At the r²SCAN level, Al2 Ba1 O6 Ti1 (space group R3) (R3 order with 33% unlike pairs) shows a ΔE relative to the R-3 ordered structure (67% unlike pairs) of 66.04 meV/atom.
According to TPSS, Ga1 In1 O6 Sc2 (space group R-3) (R-3 order with 33% unlike pairs) (remark: doubtful: it includes the strain energy of another functional's geometry) has a ΔE relative to the R-3 ordered structure (67% unlike pairs) of -18.14 meV/atom.
At the LDA level, Ag2TeCl6 (space group R-3) (R3 order with 67% unlike pairs) (remark: doubtful: it includes the strain energy of another functional's geometry) shows a ΔE relative to the R-3 ordered structure (67% unlike pairs) of 0.148 meV/atom.
At the HSE level, BaGa2GeO6 (space group R3) (R3 order with 67% unlike pairs) shows a ΔE relative to the R-3 ordered structure (67% unlike pairs) of 2.850 meV/atom.
At the SevenNet-l3i5 (machine-learned potential) level, Ag2 Br6 Te1 (space group R-3) (R-3 order with 33% unlike pairs) (remark: doubtful: it includes the strain energy of another functional's geometry) shows a ΔE relative to the R-3 ordered structure (67% unlike pairs) of 153.7 meV/atom.